compound, space group, system, experimental value, method, result
Ag₄NiTe₄, "P2₁/c, monoclinic", -, -, r2SCAN+rVV10, mass density 8.06 g/cm³; signed distance to the hull of all other phases (positive above) 57 meV atom⁻¹; atomisation energy per atom 3.15 eV per atom; N(E_F) 0.22 per eV per atom
ZnO, "F4̄3m, cubic", -, "ZnO (hexagonal, P63mc): cohesive energy = 3.7563 eV per atom (0 K); ZnO (phase not stated): density = 5.68 g/cm³ (single crystal, hexagonal, class 6mm)", r2SCAN, mass density 5.73 g/cm³; signed distance to the hull of all other phases (positive above) 9 meV atom⁻¹; atomisation energy per atom 3.78 eV per atom
CaMg₂Ga₂N₄, "Cm, monoclinic", -, -, r2SCAN, mass density 4.20 g/cm³; signed distance to the hull of all other phases (positive above) 14 meV atom⁻¹; atomisation energy per atom 4.20 eV per atom
Ba₂LaTaO₆, "Fm3̄m, cubic", -, -, r2SCAN, mass density 6.97 g/cm³; signed distance to the hull of all other phases (positive above) 24 meV atom⁻¹; atomisation energy per atom 6.65 eV per atom
Sr₃MgGeP₄, "P2₁2₁2₁, orthorhombic", -, -, r2SCAN, mass density 3.43 g/cm³; signed distance to the hull of all other phases (positive above) 73 meV atom⁻¹; atomisation energy per atom 3.73 eV per atom
CuO, "I4₁/acd, tetragonal", -, CuO (C2/c): density = 6.45 g/cm³ (298 K), r2SCAN+U, mass density 6.79 g/cm³
Hf₂B, "Pnma, orthorhombic", -, -, r2SCAN, mass density 12.58 g/cm³; signed distance to the hull of all other phases (positive above) 21 meV atom⁻¹; atomisation energy per atom 6.82 eV per atom; N(E_F) 0.41 per eV per atom
ThFe₂Al₃, "Cmmm, orthorhombic", -, -, r2SCAN, mass density 6.87 g/cm³; signed distance to the hull of all other phases (positive above) 52 meV atom⁻¹; atomisation energy per atom 4.66 eV per atom; N(E_F) 0.40 per eV per atom
LaCr₃, "I4/mmm, tetragonal", -, -, r2SCAN, mass density 5.95 g/cm³; signed distance to the hull of all other phases (positive above) 86 meV atom⁻¹; atomisation energy per atom 3.51 eV per atom; N(E_F) 0.41 per eV per atom
Co₂Zn₃, "I4/mmm, tetragonal", -, -, r2SCAN+rVV10, mass density 8.47 g/cm³; signed distance to the hull of all other phases (positive above) 78 meV atom⁻¹; atomisation energy per atom 3.00 eV per atom; N(E_F) 0.32 per eV per atom
Lu₂AlWN₅, "C2/m, monoclinic", NSP calculation, -, r2SCAN, mass density 8.38 g/cm³; atomisation energy per atom 6.21 eV per atom
CaLaNiFeO₆, "Pc, monoclinic", -, -, r2SCAN+U, mass density 5.82 g/cm³; signed distance to the hull of all other phases (positive above) -1 meV atom⁻¹; N(E_F) 0.04 per eV per atom
CrRu₄, "R3̄m, rhombohedral", -, -, r2SCAN, mass density 11.23 g/cm³; signed distance to the hull of all other phases (positive above) 66 meV atom⁻¹; atomisation energy per atom 5.67 eV per atom; N(E_F) 0.78 per eV per atom
Co₃RhSi₂, "Pmn2₁, orthorhombic", -, -, r2SCAN, mass density 8.04 g/cm³; signed distance to the hull of all other phases (positive above) 41 meV atom⁻¹; atomisation energy per atom 5.24 eV per atom; N(E_F) 0.53 per eV per atom
MnFe₄, "Fmmm, orthorhombic", -, -, r2SCAN, mass density 7.64 g/cm³; signed distance to the hull of all other phases (positive above) 86 meV atom⁻¹; atomisation energy per atom 4.29 eV per atom; N(E_F) 0.78 per eV per atom
ScTi₄P₅, "R3̄m, rhombohedral", -, -, r2SCAN+rVV10, mass density 4.06 g/cm³; signed distance to the hull of all other phases (positive above) 33 meV atom⁻¹; atomisation energy per atom 5.54 eV per atom; N(E_F) 0.58 per eV per atom